DFT results

When the Ca-Cu pair (Ca_Hf–Cu_i) in monoclinic hafnium oxide (space group P21/c) (net charge -1 e) is calculated with r2SCAN meta-GGA, the Bader charge of O (one atom 1.6 Å from the defect's centre) is -1.26 e, the Bader charge of O (one atom 1.7 Å from the defect's centre) is -1.29 e, the Bader charge of O (one atom 2.5 Å from the defect's centre) is -1.29 e, the Bader charge of O (one atom 2.7 Å from the defect's centre) is -1.35 e, the Bader charge of O (one atom 2.9 Å from the defect's centre) is -1.35 e and the Bader charge of O (one atom 3.0 Å from the defect's centre, the lower in value of 2 sorts there) is -1.37 e.
When Ca on Zr's site next to interstitial H in monoclinic ZrO2 (space group P21/c) (charge -1) is calculated with r2SCAN meta-GGA, the Bader charge of O (one atom 3.1 Å from the defect's centre) is -1.36 e, the Bader charge of Zr (one atom 3.1 Å from the defect's centre) is 2.67 e, the Bader charge of O (mean over 2 atoms 3.2 Å from the defect's centre, the lower in value of 2 sorts there) is -1.35 e, the Bader charge of O (one atom 3.2 Å from the defect's centre, the higher in value of 2 sorts there) is -1.30 e, the Bader charge of Zr (one atom 3.3 Å from the defect's centre) is 2.64 e and the Bader charge of O (one atom 3.6 Å from the defect's centre) is -1.36 e.